Simulation summary

Cl_O (site 3 of 3) in La₂CrO₆ in C2/c (substituted fraction x = 1/24) was studied in DFT-PBEsol, where its substitution energy equals 2.0 eV.

Sn substituting for Cu in B2 PdCu in Pm-3m (1 in 16) was studied in MS1, where its density of states within about 0.4 eV of the Fermi level equals 0.692 states/eV per atom.

P substituting for Sb in CdSnAsSb in I212121 (12.5% P) was studied in DFT-r2SCAN, where its lattice constant a equals 6.300 Å, its lattice constant b equals 6.353 Å, its lattice constant c equals 12.38 Å, its mean distance from the doped site to its 4 nearest neighbours equals 2.581 Å and its change in volume per atom equals -1.948 %.

Within DFT-r2SCAN, Li_Cd in orthorhombic Cd₂SnO₄ (substituted fraction x = 1/8) (remark: doubtful) is found to have a net spin moment of the cell of 1 μB.

Within DFT-PBEsol, a (010) slab of In₃Al₂N₂P₃ in Imm2 (thickness t = 3.8 Å) is found to have an electron affinity of 4.2 eV.

Within DFT-PBEsol, a (112̄0) slab of Li₄SrBi₂ in R3̄m (thickness t = 7.2 Å) is found to have a computed smallest direct gap of 0.429 eV.

MgZn₄Se₄Te in Cm was studied in mBEEF, where its electron effective mass equals 0.15 electron masses.

Y2Sc2Cu4O4Te3Se in I4mm was studied in MS0, where its hole mass (harmonic mean over directions) equals 0.482 m_e.

Va_Na[0] (site 1 of 2) in Na₂MnSnSe₄ in I4̄ (calculated in a cell of 32 atoms) was studied in DFT-PBEsol, where its net spin moment of the cell equals 1 μB and its largest spin moment on one atom equals 4.145 μB.

Va_S[0] (site 1 of 4) in Ti₃S₄Se₂ in P3m1 (calculated in a cell of 36 atoms) was studied in rVV10, where its density of states within about 0.4 eV of the Fermi level equals 0.501 states/eV per atom.

Within DFT-PBEsol, Ni_Pt[0] in FeCo₂PtNi₄ in P4mm (supercell size: 32 atoms, reference: pure elements) is found to have a formation energy of 0.3 eV.

Within DFT (LDA), a (112̄0) slab of PtSeTe in P3m1 (thickness t = 5.9 Å) (remark: doubtful: it includes the strain energy of another functional's geometry) is found to have a surface energy of 1.1 J/m².

Ga substituting for Co in Sr2CoGe2O7 in P-421m (1 in 4) was studied in DFT-r2SCAN (remark: doubtful: the moment doesn't fit the electron count, so bands are partly filled on this k-mesh), where its computed widest gap near the Fermi level equals 1.213 eV and its computed gap between filled and empty levels equals 0.000 eV.

Va_Ta[0] (site 4 of 5) in Ta₇Mo in Pmmm (calculated in a cell of 32 atoms) was studied in r2SCAN+D3(BJ)-ATM, where its density of states within about 0.4 eV of the Fermi level equals 1.104 states/eV per atom.

Within DFT-r2SCAN, Ga_Al (site 1 of 3) in AgAl₅ in P4/mmm (substituted fraction x = 1/20) is found to have a density of states within about 0.4 eV of the Fermi level of 0.348 states/eV per atom.

The (11-20) surface of CdS in R3m (10.3 Å film) was studied in DFT-r2SCAN, where its ionization energy equals 6.3 eV. In the lab, CdS (phase not stated) shows an ionisation energy of 7.26 eV (photothreshold).

The (10-10) surface of Sc4Ru3Ga in R-3m (5.2 Å film) was studied in r2SCAN+SOC, where its density of states within about 0.2 eV of the Fermi level equals 0.574 states/eV per atom.

Within DFT-PBEsol, ScPd₂Sn in P6₃/mmc is found to have a bulk modulus of 134 GPa.

Within PET-OMat-S (machine-learned potential), Co₅InAl₄ in P4/mmm is found to have a bulk modulus of 163 GPa.

Within DFT-PBEsol, Bi substituting for Ag (site 2 of 2) in Ag3PSe4 in Pmn21 (1 in 12) is found to have a substitution energy of 0.4 eV.

A (010) slab of MgSbSe₂Br in C2/m (thickness t = 7.9 Å) was studied in TASK, where its electron affinity equals 3.5 eV.

Sc2CuAgO4 in P2/m was studied in MACE-MPA-0 (machine-learned potential), where its energy of mixing from ScCuO2 and ScAgO2 in the R-3m structure equals 22.96 meV/atom.

A (110) slab of MnRh₂Al in Fm3̄m (thickness t = 4.2 Å) was studied in optB86b-vdW (remark: doubtful: it includes the strain energy of another functional's geometry), where its surface energy equals 2.3 J/m².

A (100) slab of Ba₄SbTe₂Br in I4/mmm (thickness t = 6.9 Å) was studied in DFT (LDA), where its computed smallest direct gap equals 0.941 eV.